DFT results

Task: estimate the HSE06 with spin–orbit coupling result for holes in the valence band of Mg$_{2}$CdTe$_{3}$ [Cc].
Answer: Seebeck coefficient at 600 K (doping 1e+18 per cm³) 614 μV/K, Seebeck coefficient at 600 K (doping 1e+19 per cm³) 416 μV/K, Seebeck coefficient at 600 K (doping 1e+20 per cm³) 226 μV/K and Seebeck coefficient at 600 K (doping 1e+21 per cm³) 76 μV/K

Task: estimate the r2SCAN meta-GGA result for alpha-ZnP2O6 [C2/c] (at 600 K).
Answer: frequency below which heat is carried (50%) 119 cm-1 and frequency below which heat is carried (90%) 942 cm-1

Task: estimate the r2SCAN with spin–orbit coupling result for NbNiAs [Pnma] (remark: The undoped crystal's own electrons and holes change the coefficient by 10 μV/K or more up to 10²¹ per cm³ at 300 K, up to 10²¹ at 600 K and up to 10²¹ at 900 K, and the second set's often at heavier doping and lower temperature too. Those values, of which some even have their sign reversed, hang on the overlap, and on giving electrons and holes the same relaxation time. r2SCAN can close a real gap. HSE06 gives these bands no gap).
Answer: undoped Seebeck coefficient (a, 300 K) 10 μV/K, undoped Seebeck coefficient (a, 600 K) 1 μV/K, undoped Seebeck coefficient (a, 900 K) -4 μV/K, undoped Seebeck coefficient (b, 300 K) 3 μV/K, undoped Seebeck coefficient (b, 600 K) -13 μV/K and undoped Seebeck coefficient (b, 900 K) -20 μV/K

Task: estimate the r2SCAN meta-GGA result for Zr6N [P-31m].
Answer: plasma energy 2.5 eV, root mean square Fermi speed 0.24 ×10⁶ m/s, coupling weighted logarithmic mean phonon energy 17 meV, coupling weighted root mean square phonon energy 21 meV, lambda times mean square phonon energy 250 meV² and phonon energy below which half of lambda lies 17 meV

Experiment gives CaO2 (I4/mmm) a formation enthalpy of -652.7 kJ/mol (298 K).
Task: estimate the r2SCAN meta-GGA result for CaO2 [I4/mmm].
Answer: formation energy -2.08 eV per atom

Task: estimate the r2SCAN meta-GGA result for YbAuIn [P-62m].
Answer: rms displacement along one axis at 0 K (Yb) 0.037 Å, rms displacement along one axis at 0 K (Au) 0.036 Å and rms displacement along one axis at 0 K (In) 0.040 Å

Task: estimate the r2SCAN meta-GGA result for KScHBP2O9 [P-1].
Answer: electronic permittivity 2.64, ionic permittivity 4.27, refractive index 1.63, birefringence 0.032, reflectance below the gap 0.057 and electronic polarisability 15.2 Å³ per formula unit

Task: estimate the r2SCAN meta-GGA result for Sr$_{2}$SiO$_{3}$Cl$_{2}$ [I4/m].
Answer: static dielectric constant 8.6

Task: estimate the r2SCAN meta-GGA result for Ag$_{2}$FeGeSe$_{4}$ [Pmn2$_{1}$].
Answer: volume 24.8 Å³ per atom

Task: estimate the r2SCAN meta-GGA result for NaBO$_{2}$ (sodium metaborate) [R-3c] (at 300 K).
Answer: frequency below which heat is carried (50%) 68 cm-1 and frequency below which heat is carried (90%) 197 cm-1

Task: estimate the HSE06 with spin–orbit coupling result for electrons in Sr2ZnMoO6 [Fm-3m].
Answer: Seebeck coefficient at 900 K (doping 1e+18 per cm³) -809 μV/K, Seebeck coefficient at 900 K (doping 1e+19 per cm³) -611 μV/K, Seebeck coefficient at 900 K (doping 1e+20 per cm³) -413 μV/K and Seebeck coefficient at 900 K (doping 1e+21 per cm³) -218 μV/K

Q: What does r2SCAN with spin–orbit coupling give for holes in Ba2Sn3O8 [C2/m]?
A: The highest power factor over relaxation time (300 K) is 9.1 ×10¹⁰ W/(m K² s), the highest power factor over relaxation time (600 K) is 15 ×10¹⁰ W/(m K² s) and the highest power factor over relaxation time (900 K) is 19 ×10¹⁰ W/(m K² s).

Task: estimate the HSE06 with spin–orbit coupling result for holes in the valence band of antiperovskite Y$_{3}$AlC.
Answer: highest power factor over relaxation time (300 K) 4.8 ×10¹⁰ W/(m K² s), highest power factor over relaxation time (600 K) 18 ×10¹⁰ W/(m K² s) and highest power factor over relaxation time (900 K) 28 ×10¹⁰ W/(m K² s)

Q: What does HSE06 with spin–orbit coupling give for holes in the valence band of TiNb$_{3}$O$_{6}$ [R-3]?
A: The highest power factor over relaxation time (300 K) is 10 ×10¹⁰ W/(m K² s), the highest power factor over relaxation time (600 K) is 17 ×10¹⁰ W/(m K² s) and the highest power factor over relaxation time (900 K) is 18 ×10¹⁰ W/(m K² s).

Task: estimate the r2SCAN meta-GGA result for RbGa$_{3}$ [I-4m2].
Answer: electron Frohlich coupling 0.139, electron polaron binding 1.9 meV, electron polaron mass 0.94 m_e and mean longitudinal polar phonon 13 meV

Task: estimate the r2SCAN with spin–orbit coupling result for Ga$_{3}$AsS$_{3}$ [Cm].
Answer: undoped conductivity over relaxation time (best conducting, 900 K) 0.0071 ×10¹⁸ per Ω m s, undoped conductivity over relaxation time (second, 900 K) 0.0038 ×10¹⁸ per Ω m s and undoped conductivity over relaxation time (third, 900 K) 0.0014 ×10¹⁸ per Ω m s